* rhombohedral Ca2AuO2Br in R-3m, ε_biax = -4.5% in the (0001) plane: DFT (r2SCAN) static εr 8
* YAlO3 in P21/m: DFT (LDA) static εr 9 [measured: YAlO3 (Pnma): static permittivity = 15.7 (at microwave frequency)]
* monoclinic Sr2HfPtO6 (strontium hafnium platinum oxide) in C2/m, ε_biax = +3% in the (001) plane: DFT (r2SCAN) static εr 22
* monoclinic BaSrMgB2O6 in Cm: r²SCAN+D3(BJ) static εr 11